Computed values

crystal	case	method	remark	result
SiO<sub>2</sub> on (110)-oriented Si<sub>0.75</sub>Ge<sub>0.25</sub> strained to match the silicon lattice	Si atom (bonded to 3 O at 1.60 to 1.64 Å and 1 Si at 2.42 Å; 1.2 Å from the defect's centre; 1.8 Å into the amorphous SiO2 from the interface) at an O vacancy (charge 0; 0.6 Å into the amorphous SiO2 from the interface) in a stack	HSE06 ΔSCF	atoms' shifts narrowly missed their lab check; one small model of the interface; the frozen core made Si's shifts 12% too large in test molecules; includes this model's interface dipole	Si 2p binding energy minus its average over interior sites of the Si<sub>0.75</sub>Ge<sub>0.25</sub> without the defect 2.58 eV
SiO<sub>2</sub>/Si(110) interface	Si atom (bonded to 3 Si at 2.34 to 2.38 Å and 1 Sb at 2.62 Å; bonded to the added Sb; 1.0 Å into the Si from the interface) at a Si dangling bond (backed by two O and one Si) with Sb in place of the Si (charge 0; 1.7 Å into the amorphous SiO2 from the interface) in a stack	HSE06 ΔSCF	atoms' shifts narrowly missed their lab check; one small model of the interface; the frozen core made Si's shifts 12% too large in test molecules	Si 2p binding energy minus its mean over interior atoms of the silicon without the defect -0.21 eV
SiO<sub>2</sub>/4H-SiC(11-20) structure after nitridation	Si atom (bonded to 1 N at 1.78 Å and 3 C at 1.86 to 1.91 Å; 4.7 Å from the defect's centre; 2.2 Å into the 4H-SiC from the interface) at interstitial H (charge -1; 6.8 Å into the 4H-SiC from the interface) in a stack	HSE06 ΔSCF	atoms' shifts narrowly missed their lab check; one small model of the interface; the frozen core made Si's shifts 12% too large in test molecules	defect-induced shift in the Si 2p binding energy of the same atom -0.41 eV